Simulation summary

Calculations on ordered Sn0.5Ge0.5 (Pmma, No. 51) with DFT-PBE yield a frequency of the lowest Γ-point optical mode (negative values denote imaginary frequencies) of 48.61 cm-1. With SevenNet-l3i5 (machine-learned potential), we obtain for ordered Hg0.2Zn0.8Se0.6Te0.4 (R3m, No. 160) a frequency of the lowest Γ-point optical mode (negative values denote imaginary frequencies) of 19.27 cm-1. Calculations on Ba2InTaO6 (P4/mmm) with DFT-PBEsol yield a frequency of the lowest Γ-point optical mode (negative values denote imaginary frequencies) of -117.5 cm-1. With MACE-MPA-0 (machine-learned potential), we obtain for Ta2PbBa3O9 (P63/mmc, No. 194) a frequency of the lowest Γ-point optical mode (negative values denote imaginary frequencies) of -135.2 cm-1. Calculations on Cd2SeTe (P3m1) (-0.5% biaxial strain in the (11-20) plane) with PET-MAD-S 1.6 (machine-learned potential) yield a frequency of the lowest Γ-point optical mode (negative values denote imaginary frequencies) of 27.94 cm-1. With DFT-PBEsol, we obtain for Ni2Pt (I4/mmm, No. 139) a frequency of the lowest Γ-point optical mode (negative values denote imaginary frequencies) of 142.8 cm-1. Calculations on InAlPAs (R3m) with PET-OMAD-S (machine-learned potential) yield a frequency of the lowest Γ-point optical mode (negative values denote imaginary frequencies) of 56.42 cm-1. Calculations on ordered Mg0.5Cd0.25Zn0.25O (P4/mmm, No. 123) with DFT-PBE yield a frequency of the lowest Γ-point optical mode (negative values denote imaginary frequencies) of 104.5 cm-1. With DFT-PBE, we obtain for ordered Sn0.2Si0.8C (P3m1, No. 156) (-2.4% biaxial strain in the (0001) plane) a frequency of the lowest Γ-point optical mode (negative values denote imaginary frequencies) of 100.6 cm-1. With PBE+D3(BJ), we obtain for MoSSe (P-6m2) (-0.5% uniaxial strain along [0001]) a frequency of the lowest Γ-point optical mode (negative values denote imaginary frequencies) of 35.20 cm-1. With GFN1-xTB (tight binding), we obtain for SiGe (Ama2) a frequency of the lowest Γ-point optical mode (negative values denote imaginary frequencies) of 59.10 cm-1. With DFT-PBEsol, we obtain for NiSi (Pmmn) a frequency of the lowest Γ-point optical mode (negative values denote imaginary frequencies) of 171.3 cm-1. Calculations on YLaO3 (P3m1, No. 156) (+1% uniaxial strain along [11-20]) with DFT-PBEsol yield a frequency of the lowest Γ-point optical mode (negative values denote imaginary frequencies) of 119.4 cm-1, an average high-frequency dielectric constant of 4.709 and a mean long-wavelength refractive index of 2.170. Calculations on HfSSe (P21/m) (-0.8% uniaxial strain along [001]) with PBE+D3(BJ) yield a frequency of the lowest Γ-point optical mode (negative values denote imaginary frequencies) of 59.65 cm-1. Calculations on a two-dimensional crystal of VO2 (on the lattice of WO2) with SevenNet-l3i5 (machine-learned potential) yield a frequency of the lowest Γ-point optical mode (negative values denote imaginary frequencies) of -204.6 cm-1. With PET-OMAD-S+D3(BJ) (machine-learned potential), we obtain for Al2Sc2YN5 (Cm, No. 8) a frequency of the lowest Γ-point optical mode (negative values denote imaginary frequencies) of 73.27 cm-1. Calculations on ReVNb2 (P2/m, No. 10) (+2% uniaxial strain along [010]) with DFT-PBEsol yield a frequency of the lowest Γ-point optical mode (negative values denote imaginary frequencies) of 151.5 cm-1. With PET-MAD-S 1.6 (machine-learned potential), we obtain for ScYN2 (P4/mmm, No. 123) (-0.8% uniaxial strain along [110]) a frequency of the lowest Γ-point optical mode (negative values denote imaginary frequencies) of -43.39 cm-1. With PBE+D3(BJ), we obtain for InAlAsBi (Pmm2, No. 25) a frequency of the lowest Γ-point optical mode (negative values denote imaginary frequencies) of 45.81 cm-1. Calculations on In4PAs3 (Cmm2) (+1.2% biaxial strain in the (100) plane) with DFT-PBE yield a frequency of the lowest Γ-point optical mode (negative values denote imaginary frequencies) of 49.97 cm-1. With DFT-r2SCAN, we obtain for ZnTe (P6422) (+2.25% biaxial strain in the (0001) plane, other dimensions held) a frequency of the lowest Γ-point optical mode (negative values denote imaginary frequencies) of 50.49 cm-1. With DFT-PBEsol, we obtain for CuSnSb2 (R3m) a frequency of the lowest Γ-point optical mode (negative values denote imaginary frequencies) of 35.05 cm-1. Calculations on TaTiC2 (P4/mmm, No. 123) (-1% uniaxial strain along [100]) with DFT-PBEsol yield a frequency of the lowest Γ-point optical mode (negative values denote imaginary frequencies) of 241.2 cm-1. With DFT-PBE, we obtain for Nb2AsP (Imm2) (-0.5% uniaxial strain along [100]) a frequency of the lowest Γ-point optical mode (negative values denote imaginary frequencies) of 155.2 cm-1. Calculations on CaLi4N2 (I41/amd, No. 141) with MACE-MPA-0 (machine-learned potential) yield a frequency of the lowest Γ-point optical mode (negative values denote imaginary frequencies) of 92.43 cm-1. With SCAN, we obtain for AlBaSiH (P3m1, No. 156) (-2.4% biaxial strain in the (0001) plane) a frequency of the lowest Γ-point optical mode (negative values denote imaginary frequencies) of 142.3 cm-1. With DFT-PBE, we obtain for FeMnTi2 (P4/mmm, No. 123) (+0.75% biaxial strain in the (001) plane) a frequency of the lowest Γ-point optical mode (negative values denote imaginary frequencies) of 156.2 cm-1. With MACE-MPA-0 (machine-learned potential), we obtain for Ti2GaCuS6 (P4/mmm, No. 123) a frequency of the lowest Γ-point optical mode (negative values denote imaginary frequencies) of -144.0 cm-1. With PET-OMAD-S (machine-learned potential), we obtain for wurtzite CdSe (P63mc, No. 186) (+2.4% biaxial strain in the (0001) plane) a frequency of the lowest Γ-point optical mode (negative values denote imaginary frequencies) of 33.81 cm-1. With GFN1-xTB (tight binding), we obtain for ordered Ge0.375Si0.625 (Cmm2, No. 35) (+1.6% uniaxial strain along [010], other dimensions held) a frequency of the lowest Γ-point optical mode (negative values denote imaginary frequencies) of 76.83 cm-1. Calculations on ScGe2TaO6 (Pmm2, No. 25) with SevenNet-0 (machine-learned potential) yield a frequency of the lowest Γ-point optical mode (negative values denote imaginary frequencies) of -232.6 cm-1. Calculations on AlScLa2O6 (R-3, No. 148) (+0.8% biaxial strain in the (0001) plane) with DFT-PBEsol yield a frequency of the lowest Γ-point optical mode (negative values denote imaginary frequencies) of 43.10 cm-1, an average high-frequency dielectric constant of 4.973, a mean long-wavelength refractive index of 2.230 and a birefringence (ne − no) of -0.078.